Computed values

Crystal & Space group & System & Functional & max. long-lived d moment (PM state) [Bohr magnetons] & Maximum instantaneous local moment of a d shell [Bohr magnetons] & Effective mass enhancement \\
\hline
ZrCrB & P4/nmm & (001) surface, 6.7 Å film & PBEsol+DMFT & 0.166 & 1.858 & 1.087 \\
RhPtNi$_2$ & P4mm, #99 & - & PBEsol+DMFT & 0.317 & 1.265 & 1.661 \\
Ni$_5$S$_7$O & Cm, #8 & - & PBEsol+DMFT & 0.141 & 1.111 & 1.183 \\
full-Heusler TiMn$_2$Al & - & - & PBEsol+DMFT & 1.418 & 2.352 & 2.869 \\